We ran PBE+D3(BJ) on ReMo$_{3}$S$_{8}$ (Pmm2) (under biaxial strain of +2% in the (010) plane) and found that its largest Mo–ligand distance in the first coordination shell is 2.448 angstrom and its strain component in the direction normal to (010) is -0.877 %.
When VMoW$_{2}$S$_{8}$ (Pmm2) (-2% uniaxial strain parallel to [001]) is calculated with PBE+D3(BJ), the largest Mo–ligand distance in the first coordination shell is 2.388 angstrom and the average transverse strain is 0.359 %.
We ran PBE+D3(BJ) on Mo2Re2S5Se3 (Pm) (-0.8% uniaxial strain along [010]) and found that its largest Mo–ligand distance in the first coordination shell is 2.580 angstrom and its average transverse strain is 0.201 %.
We ran DFT (PBE) on Mo$_{3}$TiN$_{2}$ (Imm2) and found that its largest Mo–ligand distance in the first coordination shell is 2.139 angstrom.
We ran PBE+D3(BJ) on Mo$_{2}$WS$_{4}$Se$_{2}$ (Cm) (-0.75% uniaxial strain parallel to [010]) and found that its largest Mo–ligand distance in the first coordination shell is 2.539 angstrom and its average transverse strain is 0.162 %.
We ran rev-vdW-DF2 on ordered W$_{0.25}$Mo$_{0.75}$O$_{3}$ (Pm) (under biaxial strain of +1% in the (001) plane) and found that its largest Mo–ligand distance in the first coordination shell is 2.170 angstrom and its strain component in the direction normal to (001) is -1.549 %.
We ran r2SCAN meta-GGA on MoAg (Cmmm) and found that its largest Mo–ligand distance in the first coordination shell is 3.113 angstrom.
When ordered W$_{0.25}$Mo$_{0.75}$Te$_{2}$ (Pm) (under biaxial strain of -1.5% in the (001) plane) is calculated with PBE+D3(BJ), the largest Mo–ligand distance in the first coordination shell is 2.836 angstrom and the strain component in the direction normal to (001) is 2.055 %.
When ReMoO6 (Pmm2) (-3% uniaxial strain along [010]) is calculated with DFT (PBEsol), the largest Mo–ligand distance in the first coordination shell is 2.094 angstrom and the average transverse strain is 0.584 %.
We ran r²SCAN+D3(BJ) on WMo3Se3Te5 (Pm) (+1.5% biaxial strain in the (001) plane) and found that its largest Mo–ligand distance in the first coordination shell is 2.948 angstrom and its strain component in the direction normal to (001) is -1.676 %.
When TiMoCo (Ima2) (+1.2% biaxial strain in the (100) plane) is calculated with DFT (PBEsol), the largest Mo–ligand distance in the first coordination shell is 3.163 angstrom and the strain component in the direction normal to (100) is -1.007 %.
When Mo$_{2}$Hf$_{2}$CN (Cmmm) (under biaxial strain of +1% in the (010) plane) is calculated with DFT (PBEsol), the largest Mo–ligand distance in the first coordination shell is 2.114 angstrom and the strain component in the direction normal to (010) is -0.884 %.